1. RaB2H6 in R3m, #160: DFT-r2SCAN calculated smallest direct gap 4.300 eV
2. B4P2AsSb in Amm2, #38, at p = 5 GPa: GLLB-SC calculated smallest direct gap 1.076 eV
3. AgGaSeTe in Cc, at 1.5 GPa: HSEsol calculated smallest direct gap 1.222 eV
4. Zn2AgCuRb2Se4 in C2/m, #12: DD-r²SCANH calculated smallest direct gap 3.362 eV